Cu$_{2}$MgO$_{4}$ (copper magnesium oxide) (No. 88), Cr dopant on a Mg site (Cr$_{\mathrm{Mg}}$)
functional: r²SCAN with HSE06 band edges
remark: further charges may be stable
unpaired electron count at charge +2: 2
unpaired electron count at charge +1: 3